## monoclinic NiWO4, under biaxial strain of -3% in the (100) plane, other dimensions fixed
DFT (PBE) results
net magnetic moment: 0.33 μB/atom

## Fe2Pd3 (space group I4/mmm)
DFT (r2SCAN) results
net magnetic moment: 1.50 μB/atom

## Hf4CrN5 (space group I4/m)
DFT (PBEsol) results
net magnetic moment: 0.19 μB/atom

## dhcp Co
DFT (PBEsol) results
net magnetic moment: 1.60 μB/atom
experiment: Co (phase not stated): saturation moment per atom = 1.72 μB (at absolute zero)

## CuCr2O4 (space group Fd-3m)
revTPSS results
net magnetic moment: 0.71 μB/atom
experiment: CuCr2O4 (tetragonal spinel (c/a < 1), I41/amd): saturation moment per atom = 0.071 μB (approximate)

## NaNi3F7 (space group Imma)
PBE+U results
net magnetic moment: 0.00 μB/atom

## Bi2FeAlO6 (space group R3), (0001) biaxial strain, ε = +1%
DFT (PBEsol) results
remark: not the ground state
net magnetic moment: 0.50 μB/atom

## Fe5NiO8 (space group R-3m)
DFT (PBE) results
remark: not the ground state; doubtful
net magnetic moment: 1.63 μB/atom

## Nd2CuO4 (space group I4/mmm)
DFT (r2SCAN) results
net magnetic moment: 0.84 μB/atom

## CoC2N2S2, 2D form, ε_biax = +1% in plane
DFT (PBE) results
net magnetic moment: 0.14 μB/atom

## Nb2MnCo3 (space group P63/mmc)
DFT (PBEsol) results
net magnetic moment: 0.25 μB/atom

## Ni3AsO4F3 (space group R3)
DFT (r2SCAN) results
net magnetic moment: 0.00 μB/atom